Simulation summary

[transition-state theory on HSE06-D3(BJ)//r2SCAN+rVV10] methylated amorphous SiO2 (a model of SiOCH), with 2.8 Si-CH3 and 1.4 OH per nm², reaction OH* + pyrrole → NC4H4* + H2O, 1.45 nm² cell, gas at 10 Pa (remark: r2SCAN+rVV10 missed its lab check on sticking probabilities; one patch of a glass that a learned potential made; the slab may have a lower form): E_a(from adsorbed state, 250 °C) in the Arrhenius rate law = 1.96 eV, log10 k_fwd (k_fwd in s⁻¹, adsorbed reactant) at 250 °C = -7.1, log10 of the rate constant of the reverse reaction in s⁻¹ at 250 °C = -1.4, log10 of the reactive uptake coefficient at 250 °C = -17.2